crystal & symmetry & case & method & remark & optical absorption edge taken at α = 1 μm⁻¹ [eV] \\
\hline
SrHgB2O5 & P-1 & gap: HSE06, wavelength: 589, thickness: 500 & r2SCAN with independent particles and HSE06's gap, where absorption reaches 1 per μm & 0.75 eV above the gap & 4.78 \\
La2FeRhO6 & P21/c & - & r2SCAN+U with independent particles and r2SCAN+U's gap, where absorption reaches 1 per μm & by direct transitions alone, 0.14 eV above the indirect gap & 1.66 \\
MoB₂O₆ & C2 & gap: HSE06, wavelength: 589, thickness: 500 & r2SCAN with independent particles and HSE06's gap, where absorption reaches 1 per μm & - & 5.96 \\
3R-AgScO₂ & - & gap: G0W0, wavelength: 193, thickness: 500 & r2SCAN with independent particles and G0W0's gap, where absorption reaches 1 per μm & by direct transitions alone, 0.61 eV above the indirect gap & 4.35 \\
RbErMgBr₆ & P312 & gap: HSE06, wavelength: 589, thickness: 500 & r2SCAN+rVV10 with independent particles and HSE06's gap, where absorption reaches 1 per μm & - & 5.56 \\
Mg₅Zn₂Se₇ & P3m1 & - & r2SCAN with independent particles and G0W0's gap, where absorption reaches 1 per μm & by direct transitions alone, 1.11 eV above the indirect gap & 2.67 \\